First-principles data

1. rhombohedral GaIn2ScO6 (R3, rhombohedral), (0001)-plane biaxial strain: -2%: LDA (remark: doubtful) harmonic mean of the directional hole effective masses 1.713 m_0
2. Sc4GaN5 (R3m): LDA harmonic mean of the directional hole effective masses 2.156 m_0
3. monoclinic In2Ag2GeS6 (Cc, monoclinic), +1.12% [010]/[001] shear strain: LDA harmonic mean of the directional hole effective masses 0.890 m_0
4. Mo4SSe7 (P3m1), -1% biaxial strain in the (0001) plane: LDA harmonic mean of the directional hole effective masses 1.129 m_0